| formula | space group | case | functional | remark | result |
|---|---|---|---|---|---|
| gaseous SiPh | - | name: phenylsilicon | r²SCAN-D4//ωB97X-D3(BJ) | not checked against measurements | IP_vert 6.86 eV; adiabatic ionization energy 6.65 eV; vertical electron affinity 1.36 eV; adiabatic electron affinity (AEA) 1.44 eV; vertical detachment energy of the anion 1.42 eV |
| (2×1) Si(100) with one chlorine atom chemisorbed on each atom of the surface dimers | - | etch step (*Si)2(*SiCl)SnCl + Cl2(g) → (*Si)(*SiCl)SnCl2 + *SiCl (Cl2 breaking the Sn-Si back bond; Sn in place of the reacting Si atom), in-plane cell area of 1.18 nm² | r²SCAN+rVV10 | - | outward supercell dipole with surface-bound products minus that of the starting surface -0.16 e Å |
| AlH(CH2CHCH2)(a) → Al(CH2CHCH2)(a) + H(a) on CoAl(110)-Al/Co | - | - | RPBE//rev-vdW-DF2 | this method puts whole depositions too far uphill | energy change of the surface reaction, each species adsorbed on its own -0.52 eV |
| Ni2Si | Pnma, orthorhombic | unsupported (010) film with a thickness of 0.18 nm, made, 1 atom thick, at 300 K, current in the [001] direction | RPBE on rescaled r²SCAN geometries | not checked against measurements | ballistic conductance per unit width for a Fermi level shift of -0.2 eV 2.20 G₀/nm; ballistic conductance per unit width for a Fermi level shift of -0.1 eV 2.32 G₀/nm; ballistic conductance per unit width for a Fermi level shift of +0.1 eV 3.09 G₀/nm; ballistic conductance per unit width for a Fermi level shift of +0.2 eV 3.17 G₀/nm |
| reaction SiCl* → Cl* + Si* on Mo/Si-terminated tetragonal MoSi2(110) | - | - | RPBE//rev-vdW-DF2 | an earlier saddle may be higher | E_a from the adsorbed reactant 0.29 eV |
| InGaZnO4 | P2/m, monoclinic | complex formed by a magnesium-for-zinc substitution and an interstitial fluorine atom, Ga and Zn ordered in rows, charge 0, spin 1/2, about C1 symmetry, nucleus: In with 6 O at 2.16 to 2.23 Å, 5.09 Å from the atom with the most spin | DFT-HSE06 | a lower, rearranged state exists; the isotropic part lacks core polarization | A(¹¹⁵In) principal value (smallest in magnitude) -6.32 MHz; principal ¹¹⁵In hyperfine coupling constant of intermediate magnitude -6.54 MHz; principal ¹¹⁵In hyperfine coupling constant of largest magnitude -6.85 MHz |
| gas-phase dissociative ionization e⁻ + ZnMe(OiPr) → ZnMe⁺ + OiPr + 2 e⁻ | - | - | B2GP-PLYP-D3(BJ)//ωB97X-D3(BJ) | not checked against measurements | thermodynamic energy threshold E_thr at 0 K 11.10 eV |
| chlorinated rutile TiO2(110) (2.6 terminal Cl/nm², 2.6 bridging Cl/nm²) | - | etch step *TiCl + HCl(g) → *TiCl-Cl + H (on 1 O) (HCl splitting its H-Cl bond), cell area 1.15 nm² | ωB97M-V//r²SCAN+rVV10 | not checked against measurements; a higher saddle may lie on the way; includes the strain of a crowded layer; other bonds change too; sensitive to the slab's thickness; the product isn't quite the equation's; the saddle covers only a later part of the step; the saddle covers only part of the step | energy barrier for the back reaction 0.54 eV |
| one added water molecule (whole or as two hydroxyls) in amorphous In-Zn oxide (In:Zn = 2:1) | - | at a site beside a void where it rests at charge 0 as two hydroxyls, with O bonded to Zn at 2.05 Å, In at 2.16 Å, In at 2.22 Å, and O bonded to Zn at 1.93 Å, In at 2.12 Å, Fermi level at the conduction band minimum, against water vapour | DFT-r2SCAN | a learned potential made the glass; not checked against measurements, and a related check on crystals missed; without dispersion; one site in one model | E^f (q = 0) -1.18 eV |
| gaseous SeO | - | name: selenium monoxide | ωB97M-V without VV10//ωB97X-D3(BJ) | not checked against measurements | average static electronic dipole polarizability 4.38 Å3 |
| the reaction MoOI* → MoI* + O* on Mo(110) | - | - | optB88-vdW//rev-vdW-DF2 | the same calculation in rev-vdW-DF2 missed its lab check | E_a from the adsorbed reactant 0.38 eV |
| additional barium atom in the amorphous SiO2 matrix | - | q = 0, ensemble mean over amorphous models, lowest-energy site in each | HSE06 on r²SCAN geometries | not checked against measurements; a learned potential made the glass | solution energy relative to an isolated Ba atom -2.32 eV |
| gas-phase dissociative electron attachment e⁻ + Ir(MeCp)(chd) → Ir(MeCp)⁻ + chd | - | chd: 1,3-cyclohexadiene | PBE0-D3(BJ)//ωB97X-D3(BJ) | not checked against measurements | thermodynamic energy threshold E_thr at 0 K 3.87 eV |
| Zn solute at a Σ17 [001](410) symmetric tilt GB in fcc Cu | - | preferred segregation site, areal solute density 1/0.79 nm⁻² | DFT-r2SCAN | - | distance between the zinc solute and its closest copper neighbor 2.59 Å; QTAIM charge of the Zn solute 0.34 e; Voronoi volume of the Zn solute 14.7 Å3 |
| Si at the Σ3 (112)[1-10] symmetric tilt grain boundary in fcc Ir | - | substituting on the most open Ir site, one solute atom per 0.72 nm² | DFT-r2SCAN | this method missed its lab check | impurity segregation energy with respect to the substitutional position in bulk Ir (negative = attractive) -0.05 eV |
| amorphous In-Ga-Zn oxide (In:Ga:Zn = 5:1:3) | - | O atom (bonded to 2 In and 2 Zn; 3.01 Å from the defect) at interstitial H (charge -1; as a hydroxyl; nearest metals Zn at 2.4 Å, Ga at 2.5 Å, In at 2.6 Å, In at 2.7 Å and In at 2.8 Å) | HSE06 on r²SCAN geometries | such values missed their lab check; a learned potential made the glass; metals trap two of the electrons, and in HSE06 such forms are almost never as stable as charge +1 | electric quadrupole coupling constant C_Q of the O-17 nucleus 1.76 MHz |
| a-In–Ga–Zn–O with cation ratio In:Ga:Zn = 1:1:4 | - | O atom (bonded to 2 In and 2 Zn; 2.90 Å from the defect) at interstitial H (charge -1; as H on metal; nearest metals Zn at 1.6 Å, Zn at 1.7 Å, Zn at 2.9 Å, Ga at 3.2 Å and In at 3.5 Å) | HSE06 on r²SCAN geometries | such values missed their lab check; a learned potential made the glass; usually not the lowest form at this charge; includes a lasting rearrangement of the glass | electric quadrupole coupling constant C_Q of the O-17 nucleus -3.17 MHz |
| α-quartz SiO2 | - | complex formed by a carbon-for-silicon substitution and an interstitial copper atom, q = +2, S = 1/2, approximately C1 symmetry | DD-PBE0 on HSE06 geometries | - | total spin population on the C atoms 0.00 electrons; total spin population on the Cu atoms 0.83 electrons; total spin population on the O atoms 0.17 electrons; total spin population on the Si atoms 0.00 electrons |
| gas-phase reaction SiMe3(NHiPr) → SiHMe3 + HN=CMe2 | - | - | CCSD(T)//PBE0-D3(BJ) | not checked against measurements | reaction enthalpy at 298 K 134.9 kJ mol⁻¹ |
| interstitial C at the coincidence interface of Al3Sc(111) with N-terminated WC-type TaN(0001) | - | one solute atom per 0.87 nm², matched at 1:4 surface cells, rotated by 0°, TaN strained by -1.6% and -1.6% | RPBE | the same calculation in r2SCAN missed its lab check; an idealized interface, with no sites tried inside the TaN; the conductor would break within itself first; the fracture surfaces are metastable | effect of solute on work of separation, per solute atom, Rice-Wang (positive = cohesion-enhancing, negative = embrittling), TaN-side fracture surface carrying the solute -0.13 eV |
| amorphous SiO2 with one OH group to six Si (modelled as Si36O75H6) | - | reaction Si-O + H2 → Si-H + H-O of one molecule with one Si-O bond, lowest found in a search over such bonds | PBE0-D3(BJ) on r²SCAN+rVV10 geometries | the same calculation in r2SCAN+rVV10 missed its lab check on reaction energies; the glass is a bond-switching model | E(product) − E(empty glass) − E(free molecule) 0.51 eV |
| hydroxylated m-HfO2(-111) slab with 2.3 singly coordinated and 2.3 bridge-bonded OH groups per nm² of surface | - | Si atom (bonded to N and 3 C) of intact adsorbed SiMe3(NMe2), adsorbate coverage of 0.76 per nm² | r²SCAN ΔSCF on r²SCAN+rVV10 geometries | its lab check passed, but had no case like this | Si 2p3/2 XPS peak position on a binding-energy scale zeroed at the adsorbate-free surface's vacuum level and calibrated with one measured line 105.92 eV |
| gaseous TiCl2(NEtMe) | - | name: dichloro(ethylmethylamido)titanium | binary-encounter-Bethe (BEB) theory on Hartree-Fock orbitals with an ωB97M-V threshold | not checked against measurements; Hartree-Fock's electronic state may differ from DFT's | 50 eV total electron ionisation (EI) cross-section 17.9 Å²; 70 eV total electron ionisation (EI) cross-section 19.0 Å²; 100 eV total electron ionisation (EI) cross-section 18.6 Å²; 200 eV total electron ionisation (EI) cross-section 14.9 Å²; 500 eV total electron ionisation (EI) cross-section 8.75 Å²; 1000 eV total electron ionisation (EI) cross-section 5.31 Å² |
| Rh | Fm-3m, cubic | unsupported (111) film with a thickness of 0.66 nm, made, slab of 3 atomic layers, ordered H adlayer (8 atoms/nm²) on the top surface, 300 K, transport along [10-1] | RPBE on rescaled r²SCAN geometries | not checked against measurements; functionals differ widely on its moments | conductance per unit width in the ballistic limit 15.1 G₀/nm; area-specific ballistic conductance G_bal/A 1.75 ×10¹⁵ S/m²; ballistic conductance per area normalized to the bulk value 0.773; relative conductivity σ/σ_bulk (constant-τ approximation, same τ for both) 0.469; ballistic conductance normalised by that of the bare film for the same transport direction 0.860 |